First-principles data

Q: What does r2SCAN+rVV10 give for Au2InGaTe4 (space group I-4)?
A: The bulk modulus is 54 GPa.

Q: What does r2SCAN give for CaAgF6 (space group P-1)?
A: The bulk modulus is 44 GPa.

Q: What does r2SCAN give for MgTiAu4 (space group Cmmm)?
A: The bulk modulus is 141 GPa.

Task: estimate the r2SCAN result for Nb2CoSi2 (space group Immm).
Answer: bulk modulus 215 GPa

Q: What does r2SCAN+U give for BaMn2F6 (space group P-31m)?
A: The bulk modulus is 59 GPa.

Q: What does r2SCAN give for MgTaNbO6 (space group P21212)?
A: The bulk modulus is 153 GPa.

Task: estimate the r2SCAN result for La4O4Se3 (space group Amm2).
Answer: bulk modulus 81 GPa

Task: estimate the r2SCAN result for Ce3InC (space group Pm-3m).
Answer: bulk modulus 57 GPa

Task: estimate the r2SCAN+rVV10 result for Ba4As2Se (space group Fd-3m).
Answer: bulk modulus 28 GPa

Task: estimate the r2SCAN result for CuAu8Zn2 (space group C2/m).
Answer: bulk modulus 144 GPa

Task: estimate the r2SCAN result for fcc yttrium dihydride.
Answer: bulk modulus 85 GPa
In experiments on it, the bulk modulus is 86.4 GPa.

Q: What does r2SCAN give for ScTa4C5 (space group R-3m)?
A: The bulk modulus is 298 GPa.

Q: What does r2SCAN give for TiCuP2 (space group P4/nmm)?
A: The bulk modulus is 138 GPa.

Q: What does r2SCAN give for Ag2HfAs2O6 (space group C2/m)?
A: The bulk modulus is 50 GPa.

Q: What does r2SCAN+rVV10 give for Ba2SeF2 (space group I4/mmm)?
A: The bulk modulus is 49 GPa.

Task: estimate the r2SCAN result for Mg5Zn4Ga (space group P4/mmm).
Answer: bulk modulus 56 GPa

Q: What does r2SCAN+rVV10 give for β-vanadium(V) oxide?
A: The bulk modulus is 66 GPa.
Experimentally, V2O5 (Pmmn) has a bulk modulus of 50 GPa.

Q: What does r2SCAN give for Sc2CoPd (space group P4/mmm)?
A: The bulk modulus is 112 GPa.

Task: estimate the r2SCAN result for Yb2Ag7 (space group Cmcm).
Answer: bulk modulus 78 GPa

Task: estimate the r2SCAN result for Co7Ni2 (space group P-31m).
Answer: bulk modulus 217 GPa

Task: estimate the r2SCAN result for W2RhIr5 (space group Amm2).
Answer: bulk modulus 371 GPa

Q: What does r2SCAN give for PtAsTe (space group P213)?
A: The bulk modulus is 115 GPa.

Task: estimate the r2SCAN result for K2Hf2O5 (space group Pnna).
Answer: bulk modulus 96 GPa

Task: estimate the r2SCAN+rVV10 result for Sr4SnTe5 (space group I4).
Answer: bulk modulus 36 GPa

Task: estimate the r2SCAN+U result for 1T-Li2MnO2.
Answer: bulk modulus 115 GPa

Q: What does r2SCAN give for Rb2TiSi6O15 (space group Cc)?
A: The bulk modulus is 41 GPa.

Task: estimate the r2SCAN result for LaMnAlGe2 (space group I-4m2).
Answer: bulk modulus 78 GPa

Q: What does r2SCAN give for CuScS2 (space group P3m1)?
A: The bulk modulus is 91 GPa.

Q: What does r2SCAN+rVV10 give for C26H14F4I2N6 (space group P-1)?
A: The bulk modulus is 12 GPa.

Task: estimate the r2SCAN+rVV10 result for ZnSnSbP (space group I212121).
Answer: bulk modulus 60 GPa

Q: What does r2SCAN give for V6MoRh (space group Cmmm)?
A: The bulk modulus is 223 GPa.

Task: estimate the r2SCAN result for LaCoRh2Ga4 (space group R-3m).
Answer: bulk modulus 114 GPa